B$_{4}$P$_{4}$N$_{4}$Se$_{3}$ (P3) was studied in r²SCAN with independent particles and HSE06's gap, where absorption reaches 1 per μm, where its photon energy at which absorption reaches 1 per μm equals 3.20 eV.
HfGe (Cmcm) was studied in PBEsol, where its density equals 11.74 g/cm³ and its states at Fermi level equals 0.28 per eV per atom.
Within HSE06 with spin-orbit coupling, GaPH$_{3}$I$_{3}$ (R3) is found to have an excess of the least direct gap over the band gap with spin-orbit coupling in HSE06 of 0.00 eV, an overall share of the valence edge's spins on one axis in HSE06 of 50 % and a valley splitting of the valence edge in HSE06 of 0.000 meV.
RbLiS (P4/nmm) was studied in HSE06, where its formation energy equals -1.29 eV per atom.
Within r2SCAN, cubic perovskite cesium strontium trifluoride is found to have an electronic permittivity of 2.16, a lowest optical vibration at Γ of 41 cm⁻¹ and a highest vibration at Γ, with the longitudinal shift of 416 cm⁻¹.
Within r2SCAN, CaSiN2 (Pbca) is found to have a formation energy of -1.43 eV per atom.
Within DD-r²SCANH with spin-orbit coupling, Li2ZnCl4 (Pmn21) is found to have an excess of the least direct gap over the band gap by DD-r2SCANH of 0.00 eV.
Cs2CdGe4 (Imm2) (gap: HSE06, wavelength: 1550, thickness: 500) was studied in an independent-particle absorption spectrum (r²SCAN+rVV10, shifted to HSE06's gap), where its calculated height of the onset of absorption above the band gap equals 0.51 eV and its spread of the onset of absorption between polarisations equals 0.12 eV.
Rb$_{3}$Cu$_{3}$P$_{2}$ (R$\bar{3}$m) was studied in DD-r²SCANH with spin-orbit coupling, where its excess of the least direct gap over the band gap by DD-r2SCANH equals 0.00 eV.
RbAgHfTe$_{3}$ (P2$_{1}$/m) was studied in r²SCAN+rVV10, where its density equals 6.57 g/cm³, its energy above competing phases equals -17 meV/atom and its cohesive energy equals 3.94 eV/atom.
Within HSE06, Nb$_{2}$NF$_{7}$ (Ima2) is found to have a calculated least direct gap of 2.89 eV.
Within HSE06 with spin-orbit coupling, RaPoO$_{3}$ (Imma) is found to have a band gap by HSE06 with spin-orbit coupling of 0.99 eV, an inversion energy by HSE06 (negative if inverted) of -2.07 eV and a topological band gap by HSE06 of 0.99 eV.
Within r²SCAN+rVV10, BaSr4O5 (I4/mmm) is found to have a volume of 17.9 Å³ per atom.
Sb(OH)$_{2}$Br (Fmm2) was studied in optB86b-vdW, where its density equals 3.33 g/cm³ and its energy above competing phases equals 174 meV/atom.
YAgO$_{2}$ (R$\bar{3}$m) was studied in r2SCAN, where its hole mass in the heaviest direction equals 2.52 mₑ, its holes' distance to the next band at their edge equals 0.63 eV, its electrons' least distance to the next band, among the states near their edge equals 3.14 eV, its holes' least distance to the next band, among the states near their edge equals 0.53 eV, its distance from the electrons' edge to the other spin's equals 0.00 eV and its distance from the holes' edge to the other spin's equals 0.00 eV.
Ag$_{7}$BiO$_{8}$ (Fm$\bar{3}$m) was studied in r2SCAN, where its density equals 8.67 g/cm³, its energy above competing phases equals 87 meV/atom, its cohesive energy equals 3.07 eV/atom and its states at Fermi level equals 0.56 per eV per atom.
Within DD-r²SCANH with spin-orbit coupling, ilmenite-type zinc metagermanate (R$\bar{3}$) is found to have a calculated band gap of 5.61 eV.
LiBa$_{2}$NpO$_{6}$ (I4/m) was studied in r2SCAN, where its energy above competing phases equals -18 meV/atom.
Within PBE, IrBe$_{2}$Al (Fm$\bar{3}$m) is found to have a volume of 11.1 Å³ per atom.
Within r²SCAN+rVV10, cuprite red copper oxide is found to have a net magnetic moment of 0.00 μB per atom.
Hg$_{5}$O (R$\bar{3}$m) (spin-unpolarized) was studied in r²SCAN+rVV10, where its density equals 13.27 g/cm³, its cohesive energy equals 1.16 eV/atom and its states at Fermi level equals 0.29 per eV per atom.
Within r²SCAN+rVV10, AuAlI4Br2 (I4/mcm) is found to have a volume of 32.4 Å³ per atom.
Within r2SCAN, cobalt monosilicide (P$\bar{6}$2m) is found to have a lowest plasma frequency of any direction of 2.21 eV, a highest plasma frequency of any direction of 8.69 eV, a root-mean-square Fermi velocity of 7.36 10⁵ m/s, a resistivity times mean free path of 12.8 10⁻¹⁶ Ω m², a resistivity times mean free path, along the best axis of 4.9 10⁻¹⁶ Ω m² and a resistivity times mean free path, along the worst axis of 63.6 10⁻¹⁶ Ω m².
niobium diboride (R$\bar{3}$m) was studied in r2SCAN, where its highest zone-centre line's slope with pressure equals 4.74 cm⁻¹ per GPa, its highest zone-centre line's Grüneisen parameter equals 1.59, its highest Raman-active line's slope with pressure equals 4.74 cm⁻¹ per GPa, its least Grüneisen parameter of a zone-centre line above 50 cm⁻¹ equals 1.15, its bulk modulus under hydrostatic pressure equals 282 GPa and its highest vibration at Γ, without the longitudinal shift equals 838 cm⁻¹.